## β-Si3N4(0001) with 6.0 NH2 and 6.0 NH per nm², band of the antisymmetric deformation of CH3 bonded to N (8 modes per cell) at the reacting site after the step N-H* + HfCp(NMe2)3 → N-Hf(C5H5)(NMe2)2* + HNMe2, 1.5 nm² cell
GGA-PBEsol results
remark: not checked against measurements; the product may have lower forms; rough, from few k-points
in-plane IR intensity per cell (x + y): 87 km/mol

## otherwise clean Si(001)-(2×1) surface, band of the Ge-H stretch of GeH bonded to three Si (2 modes per cell) at the reacting site before the step H* + H* → H2(g) (at neighbouring atoms of two dimers in one row (Ge-H and Ge-H)), in-plane cell area of 2.4 nm²
rev-vdW-DF2 results
remark: not checked against measurements
I_IR per cell (E ⊥ surface): 40 km/mol

## α-cristobalite SiO2(101) with 2.4 OSiMe3 and 2.4 OH per nm², band of the O-H stretch of OH bonded to Si (3 modes per cell), 1.6 nm² cell
GGA-PBEsol results
remark: not checked against measurements; one of several forms of this termination; rough, from few k-points
in-plane IR intensity per cell (x + y): 640 km/mol